DFT results

1. ZrPtSe2Te2 (Cm, monoclinic): rev-vdW-DF2 electronic density of states near the Fermi level (within about 0.2 eV) 0.264 states/eV per atom